Calculations on Zn2SiO4-III (space group Pnma) with phonons at Γ and the response to a field (r²SCAN) yield a total (electronic + ionic) dielectric constant passed to AMSET of 6.5 and an effective polar optical phonon energy ħω_po of 61 meV.
With r²SCAN+rVV10, we obtain for the (100) surface of CuAu-I ordered InGaAs2 (space group P-4m2) a surface energy of 0.75 J m⁻².
Calculations on zinc-blende magnesium telluride (temperature: 300) with r2SCAN meta-GGA yield a κL along the highest-κ direction at 300 K (r2SCAN, BTE) of 18.08 W m-1 K-1, a direction-averaged phonon thermal conductivity of the isotopically pure crystal at 300 K from the Boltzmann transport equation with r2SCAN of 19.17 W m-1 K-1, a 4ph scattering rate Γ_4ph normalised by the total rate for heat-carrying modes at 300 K (BTE with r2SCAN force constants) of 18.8 %, a cutoff MFP giving half of the total lattice thermal conductivity at 300 K by the BTE with the r2SCAN meta-GGA of 122.4 nm, a lattice thermal conductivity κa at 300 K from r2SCAN BTE calculations of 18.08 W m-1 K-1 and a BTE-calculated b-direction phonon thermal conductivity κph at 300 K in r2SCAN of 18.08 W m-1 K-1.
Calculations on K4BeAs2 (space group R-3m) with r²SCAN+rVV10 yield a ΔEf of -0.56 eV/atom.
With r²SCAN with the coupling to phonons, we obtain for InCa (space group Pm-3m) (spin-orbit: if heavy) a γ (r2SCAN, with SOC correction if any) of 3.11 mJ/(mol K²).
Calculations on olivine-type ScLiSiO4 with Boltzmann equation in r²SCAN yield a fractional contribution of intermode tunnelling to κph at T = 300 K from the phonon Boltzmann equation in r2SCAN of 13.01 %, a lattice thermal conductivity anisotropy ratio κ_max/κ_min at 300 K (BTE, r2SCAN) of 1.37, a r2SCAN BTE phonon thermal conductivity κph in the direction of poorest heat conduction at 300 K of 3.99 W m-1 K-1, a mean relative phonon linewidth at 300 K (BTE, r2SCAN) of 3.49 %, an average κL at 300 K (BTE, r2SCAN) of 4.80 W m-1 K-1 and an average lattice thermal conductivity at 300 K for a grain size of 20 nm (r2SCAN) of 2.53 W m-1 K-1.
With a photodiode's simulation (drift-diffusion, with HSE06's gap and AMSET on r²SCAN's bands), we obtain for stibnite Sb2S3 (space group Pnma) a photodiode 3 dB bandwidth of 6.06 GHz, a η × f_3dB of 6.06 GHz, a saturation photocurrent density of 5254.8 A/cm² and a QE at 405 nm of 100 %.
With r²SCAN+U, we obtain for CrAlZnO4 (space group P4_122) a shear modulus G of 96 GPa and an E of 249 GPa.